DFT results

LDA gives ordered Zn0.75Hg0.25S0.25Se0.75 (Pm) a computed minimum vertical band gap of 0.272 eV. LDA (VWN) gives Ti2PbCaO6 (P4mm) a computed minimum vertical band gap of 2.758 eV. r²SCAN gives ordered SrZr0.5Hf0.5O3 (Fm-3m) a computed minimum vertical band gap of 4.113 eV. revTPSS predicts that SnGeO3 (Cmcm) (remark: doubtful) has a computed minimum vertical band gap of 0.679 eV. r²SCAN gives ordered Pt2AgSe1.5S1.5 (P3m1) a computed minimum vertical band gap of 0.468 eV. HSEsol+SOC predicts that lead(II,IV) oxide (Pb3O4) (Pbam) has a computed minimum vertical band gap of 2.546 eV and a m_h* (harmonic average over directions) of 0.654 mₑ. r2SCAN+D3(BJ) gives C4H3N3 (Pc) (uniaxially strained by +4.5% along [001]) a computed minimum vertical band gap of 4.690 eV. r²SCAN gives a sheet of Sb4SSeTe4 (+2% uniaxial strain along a shortest lattice vector, other dimensions held) a computed minimum vertical band gap of 0.988 eV. HSE gives PbCu3InS4 (Ama2) a computed minimum vertical band gap of 1.877 eV and a median photon energy hν for optical transitions of 5.213 eV. HSE gives SnPb3SeTe3 (R3m) a computed minimum vertical band gap of 0.707 eV. evGW@r2SCAN gives cubic potassium hexabromotellurate (uniaxially strained by -3% along [001]) a computed minimum vertical band gap of 4.086 eV. DD-PBE0 predicts that B2PAs (R3m) (biaxially strained by +2.4% in the (10-10) plane) has a computed minimum vertical band gap of 3.140 eV. M05-2X gives ordered MgPbS0.5Se1.5 (P3m1) a computed minimum vertical band gap of 4.335 eV. HSE predicts that In2PAs (P-4m2) has a computed minimum vertical band gap of 0.634 eV. HSE predicts that ordered GaP0.5As0.375Sb0.125 (P3m1) has a computed minimum vertical band gap of 0.456 eV. LDA gives hexaiodobenzene (C6I6) (P2_1/c) a computed minimum vertical band gap of 1.060 eV. r2SCAN+D3(BJ) gives ruthenium tetroxide (RuO4) (C2/c) (biaxially strained by +1% in the (001) plane) a computed minimum vertical band gap of 2.659 eV. PBEsol+SOC gives InNa3Cl6 (R3) a computed minimum vertical band gap of 3.665 eV. M11-L predicts that ZrSeTe (P3m1) has a computed minimum vertical band gap of 0.801 eV. PBE0@PBE gives TaBiCa2O6 (Fm-3m) a computed minimum vertical band gap of 3.744 eV. GW (G0W0@HSE06) gives PtSeO4 (Cmcm) a computed minimum vertical band gap of 1.777 eV. GW (G0W0@PBE) predicts that TiSi2O6 (C2) (uniaxially strained by +3.6% along [010]) has a computed minimum vertical band gap of 7.382 eV. HSE gives Pb4CdS3Se2 (I4/mmm) a computed minimum vertical band gap of 1.370 eV. mBEEF predicts that C10H6Cl2N2O4 (P-1) (biaxially strained by +2% in the (001) plane) has a computed minimum vertical band gap of 1.710 eV. WC predicts that MgHgCdS3 (P3m1) has a computed minimum vertical band gap of 0.634 eV. HSE gives TlKI2 (R-3m) (at 2 GPa) a computed minimum vertical band gap of 3.677 eV and a m_h* (harmonic average over directions) of 0.784 mₑ. r²SCAN predicts that Tl3SeO4F (I4/mcm) (-1.2% uniaxial strain along [001]) has a computed minimum vertical band gap of 3.390 eV. GGA-PBEsol gives NaSc2SbO6 (R3) (on the lattice of NaSc2BiO6) a computed minimum vertical band gap of 3.253 eV. HSE06+D3(BJ) predicts that C5H8NO3PS (P2_1/c) has a computed minimum vertical band gap of 3.621 eV. mBEEF gives KAlSiO4 (I-4) a computed minimum vertical band gap of 5.378 eV. HSE predicts that PbCdSe2 (Pmmn) (on the lattice of PbZnSe2) has a computed minimum vertical band gap of 1.149 eV. TPSSh gives BiRhF6 (R-3) a computed minimum vertical band gap of 3.179 eV.